Simulation summary

crystal & symmetry & case & functional & remark & result & measured \\
\hline
GaBP2 & P3m1 & - & GGA-PBEsol & - & polycrystalline shear modulus in the Voigt-Reuss-Hill approximation 71.55 GPa; aggregate Young's modulus Y (VRH) 176.3 GPa; elastic modulus C$_{11}$ 195.1 GPa; elastic modulus C$_{12}$ 67.73 GPa; elastic modulus C$_{13}$ 41.38 GPa; elastic modulus C$_{33}$ 306.6 GPa & - \\
PdSnSe$_{3}$ & C2/m, #12 & - & rev-vdW-DF2 & - & average electron effective mass 0.29 m0 & - \\
HfPd$_{2}$Cu & I4/mmm, #139 & - & TPSS & doubtful: it includes the strain energy of another functional's geometry & formation enthalpy -0.64 eV atom⁻¹ & - \\
copper aluminum ditelluride (CuAlTe$_{2}$) & R3m, #160 & - & HSE & doubtful & calculated energy gap 0.28 eV & CuAlTe2 (I-42d): band gap = 2.06 eV \\
RbCrVCl$_{6}$ & P$\bar{3}$1c, #163 & +1.5% biaxial strain in the (0001) plane & r²SCAN & - & cell volume per atom 28.5 Å³/atom & - \\
C$_{2}$H$_{12}$N$_{12}$O$_{4}$ & C2/c, #15 & at 3 GPa & DD-r²SCANH & - & calculated energy gap 4.68 eV & - \\
Mn$_{2}$Co$_{3}$Ge & P6$_{3}$/mmc, #194 & - & GGA-PBEsol & - & cell volume per atom 11.9 Å³/atom & - \\
RbMgSb & P4/nmm, #129 & - & TASK & - & average electron effective mass 0.32 m0 & - \\
CsCl-type CsBr & Pm-3m & - & r²SCAN & doubtful & direction-averaged hole mass m$_{h}$ (harmonic mean) 1.335 m0 & - \\
Nb2SnReSe8 & Cm & - & r²SCAN+rVV10 & - & cell volume per atom 22.8 Å³/atom & - \\
Mo$_{2}$Co$_{5}$Rh & Amm2, #38 & +3% biaxial strain in the (010) plane & r²SCAN & - & magnetic moment 0.51 μB/atom & - \\
SiSe2 & P-3m1 & - & r²SCAN+rVV10 & - & direction-averaged hole mass m$_{h}$ (harmonic mean) 0.367 m0 & - \\
ordered MgHfSb$_{0.5}$As$_{0.5}$ & Cmcm, #63 & +1% biaxial strain in the (001) plane, other dimensions held & GGA-PBEsol & - & mean density of states in a window of roughly ±0.4 eV centred on E$_{F}$ 0.421 states/eV per atom; E(ε) − E(0) 2.718 meV per atom; ⟨σ$_{∥}$⟩ (tension positive) 2.026 GPa & - \\
ordered Si$_{0.5}$Ge$_{0.5}$ & P$\bar{4}$m2, #115 & +1.5% biaxial strain in the (100) plane & HSE & - & calculated energy gap 0.94 eV & Si0.5Ge0.5 (alloy, amorphous): optical gap = 1.45 eV (film, hydrogenated a-Si,Ge:H, about 50 at.% Ge, glow discharge, Tauc plot) \\
Ag$_{9}$Li & P4/m, #83 & - & SevenNet-0 (machine-learned potential) & - & minimum optical phonon frequency ω$_{min}$ at the Γ point (imaginary modes negative) 65.58 cm-1 & - \\
TlInF$_{6}$ & R$\bar{3}$, #148 & - & HSE & - & elastic modulus C$_{33}$ 48.44 GPa; elastic modulus C$_{44}$ 28.75 GPa; Poisson's ratio (Hill) 0.066; longitudinal wave velocity of the polycrystalline aggregate 2.634 km s⁻¹; isotropic aggregate V$_{S}$ 1.796 km s⁻¹; Debye temperature from elastic constants 227.1 K & - \\
C54 TiGe2 & Fddd & +1% biaxial strain in the (010) plane & HSE & - & calculated energy gap 0.00 eV & unstrained TiGe2 (Fddd): band gap = 0 eV (metallic, no gap) \\
Al$_{4}$CN$_{2}$Se & I$\bar{4}$2m, #121 & - & RPA@r²SCAN & - & formation enthalpy -0.92 eV atom⁻¹ & - \\
Ti2Mn2Ir2AlGe & P-4m2 & - & GGA-PBEsol & - & magnetic moment 0.09 μB/atom & - \\
BaAg$_{2}$GeSe$_{3}$S & Cm, #8 & -0.75% biaxial strain in the (010) plane & r²SCAN & - & a 8.294 angstrom; b-axis length 10.10 angstrom; lattice constant c 6.420 angstrom; calculated density 5.577 g/cm3; avg. NN distance r$_{NN}$ 2.505 angstrom; d$_{min}$(Ag–first shell) 2.612 angstrom & - \\
samarium disulfide (SmS$_{2}$) & P2$_{1}$/c, #14 & - & PET-OMat-S (machine-learned potential) & - & cell volume per atom 21.3 Å³/atom & - \\
ordered Hf$_{0.5}$Ti$_{0.5}$ZrO & P1, #1 & at 6 GPa & HSE & - & cell volume per atom 14.3 Å³/atom & - \\
Mn3Fe3Co2Pt2 & P4mm & on the lattice of Mn3Fe3Co2Ni2 & BEEF-vdW & doubtful & mean density of states in a window of roughly ±0.2 eV centred on E$_{F}$ 1.212 states/eV per atom; DOS spin polarization near E$_{F}$ 16.03 %; maximum local spin moment 2.535 Bohr magnetons & - \\
Sr$_{3}$Nb$_{2}$O$_{8}$ & R$\bar{3}$m, #166 & - & mBJ & - & calculated energy gap 5.75 eV & - \\